Calculated properties

the MgF2(110) [P42/mnm]/PbTiO3(100) [Pm-3m] heterojunction was studied in r2SCAN+rVV10 with HSE06 band edges, where its VBO (MgF2 − PbTiO3) equals -4.12 eV and its CBO (MgF2 − PbTiO3) equals 2.80 eV.
Within r2SCAN+rVV10, ZrSi2(001) [Cmcm] on SrNb6O16(010) [Amm2] is found to have a smallest cross-interface atomic separation of 1.67 Å and an interface dipole Δ of -0.83 eV.
Within r2SCAN+rVV10 with HSE06 band edges, Cr(110) on YTaO4(−111) (M′-fergusonite structure) is found to have a φ_Bn of 1.19 eV.
Within r2SCAN+rVV10, RbLaS2(10-14) [R-3m] on BaAgSb(11-20) [P63/mmc] is found to have a work per unit area to separate the interface into two free surfaces of 0.57 J/m², a smallest cross-interface atomic separation of 3.07 Å and an interface dipole Δ of -0.46 eV.